monoclinic hafnium dioxide [P21/c, No. 14], sulfur at the oxygen position next to fluorine at the oxygen position (S(O)–F(O)), charge 0, spin 1/2, on the O site with 3 Hf at a mean 2.08 Å and the O site with 3 Hf at a mean 2.08 Å, about C1 symmetry, nucleus: O with 4 Hf at 2.12 to 2.28 Å, 2.14 Å from the atom with the most spin; HSE06 (remark: this charge is never the stable one); oxygen-17 hyperfine interaction tensor eigenvalue closest to zero: 5.75 MHz; ¹⁷O principal hyperfine coupling constant (middle by magnitude): 8.38 MHz; largest-magnitude principal value of the ¹⁷O hyperfine tensor: -14.0 MHz; core spin-polarisation contribution to A_iso(¹⁷O): 3.45 MHz
hydroxylated α-Al2O3(0001) surface with 15.3 bridging OH groups per nm², band of the O-H stretch of OH bonded to two Al (the higher in wavenumber of 2 such; 2 modes per cell) at the reacting site before the step O-H* + RuCp2 → O-Ru(C5H5)* + CpH, 1.4 nm² per periodic cell; r²SCAN+rVV10 (remark: such values missed their lab check in r2SCAN+rVV10); ω_harm (intensity-weighted mean): 3865 cm^-1; anharmonicity-corrected wavenumber (Morse model): 3678 cm^-1; harmonic frequency of the deuterated isotopologue (D replacing H): 2813 cm^-1
Mn at the Cu/SiO2 coincidence phase boundary, (111) plane of Cu against the O-terminated (0001) plane of α-quartz SiO2, 1 solute per 0.66 nm², 4:1 surface unit cell match, twist angle 0°, SiO2 strain 2.8% and 2.8%; RPBE (remark: not checked against measurements; an idealized interface, with no sites tried inside the SiO2); min E_seg vs. substitutional solute in bulk Cu (E_seg < 0: segregation favored): -0.89 eV
interstitial O defect in the near-interface region of an Al2O3/4H-SiC(0001) stack, 0.4 Å into the amorphous Al2O3 from interface 2, the C face, (000-1), of 4H-SiC against Al2O3, bonded to 3 Si at charge +2, bonded to 2 Al + 1 C at charge -2; TASK (remark: one site in one model; includes a wider rearrangement of the stack; the defect moves or rebonds away from this site; its depth differs with its charge; the same calculation in HSE06 missed its lab check); U_eff = E(q+1) + E(q−1) − 2E(q) at q = +1: -0.65 eV